Computed values

Task: estimate the HSE06 ΔSCF on r2SCAN+rVV10 geometries result for a Si atom (bonded to 3 C and Cl) of intact adsorbed SiMe3Cl on beta-Si<sub>3</sub>N<sub>4</sub> (0001) (clean surface) (areal coverage of 0.67 per square nanometer) (remark: its lab check passed, but had no case like this; the surface is metastable, as it has a lower form; at best metastable, as a reacted form is lower).
Answer: Si 2p3/2 XPS binding energy referred to the vacuum level of the surface before adsorption and calibrated to a single measured peak 107.59 eV and ΔE<sub>B</sub>(Si 2p3/2) relative to the substrate line 0.78 eV

Q: What does r2SCAN ΔSCF on r2SCAN+rVV10 geometries give for a surface Si atom (bonded to 3 Si, and to Sn of the adsorbate; 0.3 Å below the adsorbate-free surface's top heavy atom) beside reacted SnCl4 (split into Cl2Sn (on Si) and 2 × Cl (on Si)) on clean Si(100)-p(2×2) with buckled dimers (areal coverage of 0.85 per square nanometer) (remark: its lab check passed, but had no case like this; other products may be lower)?
A: The Si 2p3/2 XPS binding energy referred to the vacuum level of the surface before adsorption and calibrated to a single measured peak is 104.38 eV, the ΔE<sub>B</sub>(Si 2p3/2) relative to the substrate line is 0.13 eV, the ΔBE_initial(Si 2p3/2) vs. substrate peak is 0.20 eV and the final-state component of the Si 2p3/2 CLS (referenced to the substrate line) is -0.07 eV.

Q: What does PBEsol ΔSCF on r2SCAN+rVV10 geometries give for a surface Si atom (bonded to 4 Ni and Si, and to Cl and Zr of the adsorbate; level with the adsorbate-free surface's top heavy atom) beside intact adsorbed ZrCl4 on NiSi(010) (clean surface, Pnma indexing, b = shortest axis) (areal coverage of 0.89 per square nanometer) (remark: its lab check passed, but had no case like this; the thin slab distorts; the surface is metastable, as it has a lower form; a bond of the surface opens)?
A: The Si 2p3/2 core-level binding energy (CLBE, Fermi-level reference, aligned to one measured peak) is 100.07 eV and the ΔE<sub>B</sub>(Si 2p3/2) relative to the substrate line is 0.31 eV.

Q: What does RPBE ΔSCF on r2SCAN+rVV10 geometries give for a surface Si atom (bonded to 3 Co and 3 Si, and to N of the adsorbate; 0.1 Å below the adsorbate-free surface's top heavy atom) beside intact adsorbed N2H4 on pristine CoSi<sub>2</sub>(111) terminated by a complete Si–Co–Si triple layer (areal coverage of 0.91 per square nanometer) (remark: its lab check passed, but had no case like this)?
A: The Si 2p3/2 core-level binding energy (CLBE, Fermi-level reference, aligned to one measured peak) is 99.52 eV and the ΔE<sub>B</sub>(Si 2p3/2) relative to the substrate line is 0.02 eV.

Task: estimate the HSE06 ΔSCF on r2SCAN+rVV10 geometries result for a Si atom (in a molecule with no bond to the surface; bonded to O and 3 C) of intact adsorbed SiMe3(OEt) on a-SiO<sub>2</sub> functionalized with OH at 4.1 groups/nm² (areal coverage of 0.69 per square nanometer) (remark: its lab check passed, but had no case like this; one small patch, and a learned potential made the glass; the surface is metastable, as it has a lower form).
Answer: Si 2p3/2 XPS binding energy referred to the vacuum level of the surface before adsorption and calibrated to a single measured peak 106.13 eV and ΔE<sub>B</sub>(Si 2p3/2) relative to the substrate line -2.79 eV

Q: What does RPBE ΔSCF on r2SCAN+rVV10 geometries give for a surface Si atom (bonded to 2 Si and 4 Ti, and to C of the adsorbate; level with the adsorbate-free surface's top heavy atom) beside intact adsorbed acetic acid on TiSi<sub>2</sub>(001) (Strukturbericht C54, clean surface) (areal coverage of 0.64 per square nanometer) (remark: its lab check passed, but had no case like this; the thin slab distorts; the surface is metastable, as it has a lower form)?
A: The Si 2p3/2 core-level binding energy (CLBE, Fermi-level reference, aligned to one measured peak) is 99.37 eV and the ΔE<sub>B</sub>(Si 2p3/2) relative to the substrate line is 0.29 eV.

Q: What does PBEsol ΔSCF on r2SCAN+rVV10 geometries give for a Si atom (in C2H7OSi; bonded to O and 2 C, and to O of the surface) of the adsorbed product of the step O-SiMe2(NMe2)* + H2O → O-SiMe2(OH)* + HNMe2 (earlier: SiMe2(NMe2)2 binds at O-H and loses NMe2 as HNMe2) on hydroxylated monoclinic HfO2(-111), with 2.3 terminal OH and 2.3 bridging OH per nm² (coverage 0.76 per nm²) (remark: its lab check passed, but had no case like this; the product may have lower forms)?
A: The Si 2p3/2 XPS binding energy referred to the vacuum level of the surface before adsorption and calibrated to a single measured peak is 106.49 eV.

Task: estimate the RPBE ΔSCF on r2SCAN+rVV10 geometries result for a Si atom (in ClH2Si; bonded to 2 H and Cl, and to 3 Mo of the surface) of the adsorbed product of the step SiH2Cl2 → SiH2Cl* + Cl* on adsorbate-free Mo (110) facet (areal coverage of 0.89 per square nanometer) (remark: its lab check passed, but had no case like this; the product may have lower forms).
Answer: Si 2p3/2 core-level binding energy (CLBE, Fermi-level reference, aligned to one measured peak) 100.36 eV

Task: estimate the r2SCAN ΔSCF on r2SCAN+rVV10 geometries result for a Si atom (in H8NSi3; bonded to 2 H and N, and to O of the surface) of reacted trisilylamine (split into H8NSi3 (on O) and H (on Ga)) on a-InGaZnO<sub>4</sub> functionalized with OH at 6.9 groups/nm² (areal coverage of 0.86 per square nanometer) (remark: its lab check passed, but had no case like this; one small patch, and a learned potential made the glass; the surface is metastable, as it has a lower form; other products may be lower).
Answer: Si 2p3/2 XPS binding energy referred to the vacuum level of the surface before adsorption and calibrated to a single measured peak 106.22 eV